First-principles data

According to RPBE//r2SCAN+rVV10, the reaction toluidine → C7H8N* + H* (by N-H scission; toluidine = p-toluidine) on clean Cu(111) surface (simulation cell cross-section 0.88 nm²) (remark: r2SCAN+rVV10 missed its lab check on barriers) has an activation barrier (from the adsorbed state) of 1.92 eV and a transition-state energy (relative to the separated reactants) of 2.47 eV.

At the r2SCAN+rVV10 level, the reaction BH2* → BH* + H* (decomposition of an adsorbed fragment; the group's H moves to a surface Si atom that is three or more bonds from its site, and its B atom bonds to a surface Si atom that is two bonds from its site) at the two atoms of one dimer (Si-BH2 and Si-H) on otherwise clean (2×1)-Si(001) with a lone C atom right below the active site (periodic surface cell, 2.36 nm²) (remark: not checked against measurements; the surface rearranged as it relaxed) shows a reaction energy of -0.24 eV.

At the HSE06 ΔSCF on r2SCAN geometries level, an O atom (neighbours Zn at 1.93 Å (which has 4 O), Zn at 1.95 Å (4 O), Zn at 2.00 Å (4 O), Zn at 2.13 Å (4 O)) in amorphous Ga-Zn oxide (Ga:Zn = 1:2) (defect-free, quenched sample 1) (remark: not checked against measurements; a learned potential made the glass) shows a core-level O 1s binding-energy shift (relative to its element's mean in the defect-free film) of -0.10 eV.

According to ωB97M-V//PBE0-D3(BJ), gaseous NiI2 has an energy of the broken-symmetry singlet relative to the triplet of 63.0 kJ/mol.